According to r2SCAN+rVV10, Pm-3m LaZn(110) on Ibam Ba2ZnBi2(011) (remark: this method failed a lab check: work of separation) has a work of separation of 1.13 J/m².
According to r2SCAN+rVV10, Co2AlSi2 (11-20) (P-3m1)/Ru (0001) (P63/mmc) has a work of separation of 4.41 J/m², a shortest distance across of 2.37 Å and a contact potential of -0.151 eV.
At the r2SCAN+rVV10 level, P4/mmm TaRu(111) on Pnma HfSi(001) shows a work of separation of 3.84 J/m², a shortest distance across of 2.35 Å and a contact potential of 0.816 eV.
According to r2SCAN+rVV10, BiS2 (10-1) (C2/m)/Sr2PdO3 (101) (Immm) has a work of separation of 1.30 J/m², a shortest distance across of 2.16 Å and an interface dipole of 2.56 eV.
At the r2SCAN+rVV10 level, MoO2 (100) (P42/mnm)/Cu (110) (Fm-3m), lattice match 2 shows a work of separation of 1.19 J/m², a shortest distance across of 1.93 Å and a contact potential of 1.75 eV.
At the r2SCAN+rVV10 level, InN (11-20) (P63mc)/BaMgF4 (010) (Cmc21) shows a work of separation of 0.528 J/m², a shortest distance across of 2.27 Å and an interface dipole of 0.312 eV.
At the r2SCAN+rVV10 level, I4/mmm ZrAl3(001) on Pnma SrZrO3(010) (remark: this method failed a lab check: work of separation) shows a work of separation of 1.78 J/m².
According to r2SCAN+rVV10, NbP (101) (I41md)/WC (11-20) (P-6m2) has a work of separation of 3.60 J/m², a shortest distance across of 1.77 Å and a contact potential of -0.372 eV.
According to r2SCAN+rVV10, I41/amd Sn(110) on Fm-3m Cu(110), fit 4 has a work of separation of 2.35 J/m², a shortest distance across of 2.58 Å and a contact potential of 0.0200 eV.
At the r2SCAN+rVV10 level, IrF3 (10-14) (R-3c)/BaSnO3 (110) (Pm-3m) shows a work of separation of 2.91 J/m², a shortest distance across of 1.97 Å and an interface dipole of 2.10 eV.
At the r2SCAN+rVV10 level, P63/mmc Mg(0001) on Pnma NiSi(001) shows a work of separation of 2.36 J/m², a shortest distance across of 2.61 Å and a contact potential of -0.744 eV.
According to r2SCAN+rVV10, Pt3Ge (112) (I4/mcm)/Pt2Si (112) (I4/mmm) has a work of separation of 3.07 J/m², a shortest distance across of 2.35 Å and a contact potential of -0.310 eV.